## HfTi2Zn2Al2 in C2/m, No. 12, (001) in-plane biaxial strain of +0.75%
PET-MAD-S 1.6 (machine-learned potential) results
strain energy: 1.106 meV per atom
average in-plane stress (tensile positive): 1.466 GPa

## AlBN2 in P3m1, No. 156, (0001) in-plane biaxial strain of -0.75%
PET-OMat-S (machine-learned potential) results
strain energy: 1.566 meV per atom
average in-plane stress (tensile positive): -4.069 GPa